VPbO$_{2}$ (space group R$\bar{3}$m) by MS-B86bl → net spin moment 0.46 Bohr magnetons per atom
Sc$_{2}$MnAuC (space group P4/mmm) by optPBE-vdW (remark: not the ground state) → net spin moment 0.36 Bohr magnetons per atom
GdAgGa$_{2}$Al (space group I$\bar{4}$m2) by HSE06 → net spin moment 1.43 Bohr magnetons per atom
Zr2VAl3 (space group R-3m), +1.2% uniaxial strain along [0001] by TM → net spin moment 0.13 Bohr magnetons per atom
CoFe2Cu2 (space group P2/m) by MS-B86bl → net spin moment 1.46 Bohr magnetons per atom
nickel gallium sulfide (space group C2/m), uniaxial [010] strain of -3% by r2SCAN+rVV10 → net spin moment 0.00 Bohr magnetons per atom
MgPt$_{2}$Ni (space group Cmmm), +4.5% shear, axes [010] and [100] by r2SCAN+rVV10 → net spin moment 0.27 Bohr magnetons per atom
MnRhPtAl (space group F-43m) by WC → net spin moment 1.13 Bohr magnetons per atom
SnGeMo$_{2}$O$_{8}$ (space group Imm2) by PBEsol+SOC (remark: not the ground state) → net spin moment 0.31 Bohr magnetons per atom
MnAl$_{2}$Te$_{4}$ (space group I$\bar{4}$2m) by mTASK → net spin moment 0.00 Bohr magnetons per atom
CdMnP (space group P4/nmm) by WC → net spin moment 1.06 Bohr magnetons per atom
MnCd$_{3}$O$_{4}$ (space group Pmmm) by PBEsol → net spin moment 0.00 Bohr magnetons per atom